Simulation summary

crystal; symmetry; theory; average volume per atom [Å3/atom]
Nb2TaN3; P-6m2; DFT-r2SCAN; 10.8